We ran HISS on a boron monovacancy (V_B) in cubic AsB (spin state with total moment 3 μB for defect charge 0 and 2 μB for defect charge -1) (remark: the spin is unsure; this method missed its lab check) and found that its (0/-) acceptor level above the valence band is 0.97 eV and its (0/-) acceptor level below the conduction band is 1.18 eV.
We ran PBE0-D3(BJ)//ωB97X-D3(BJ) on the gas-phase ion-pair formation e⁻ + Mo(PhEt)(CO)2 → Mo(PhEt)(CO)⁻ + CO⁺ + e⁻ (PhEt: ethylbenzene) (remark: not checked against measurements) and found that its thermodynamic threshold energy at 0 K is 15.44 eV.